| Compound | Space group | System | Theory | Remark | Result |
|---|---|---|---|---|---|
| TaWGe2Si2 | Amm2 | - | PBEsol | - | mean atomic volume 15 Å³ per atom |
| δ-Al3Ni2 | P-3m1 | Si substituting for Al (6-fold site), 1 in 18 | PBE | - | D(E) averaged from about 0.4 eV below to about 0.4 eV above EF 0.272 states/eV per atom |
| trigonal ordered In₀.₅Ga₀.₅Sb | P3m1 | (11-20) facet, 4.5 Å thick film | r2SCAN+rVV10 | doubtful: it includes the strain energy of another functional's geometry | surface energy σ 0.5 J/m2 |
| 2H-WSSe | P6₃mc | nanosheet, 2 monolayers | PBE+D3(BJ) | doubtful | VBM depth below vacuum 5.7 eV |
| 3R-MoSSe | R3m | - | PBE+D3(BJ) | - | formation energy -0.8 eV per atom |
| rhombohedral ordered CdS₀.₂Te₀.₈ | R3m | (11-20) facet, 6.8 Å thick film | PBEsol | - | surface energy σ 0.3 J/m2 |
| Zn2SiGeN4 | P21 | - | PBE | - | ρ 5.089 g cm⁻³; mean NN distance 1.837 Å; length of lattice vector a 5.413 Å; unit-cell edge length b 6.353 Å; cell length c 5.459 Å; lattice parameter β (conventional cell) 91.82 ° |
| tetragonal Mo-Cu-Al compound Mo₂CuAl₅ | P4/mmm | neutral Al vacancy (next to 6 Al, 2 Cu and 4 Mo), 32-atom host supercell | PBEsol | - | average outward displacement of the defect's nearest neighbors -0.054 Å; maximum change in position of a host atom 0.166 Å |